La3Pt2In3 [P-62m] | DFT-PBEsol | lowest optical phonon frequency at Γ (imaginary shown as negative): 59.66 1/cm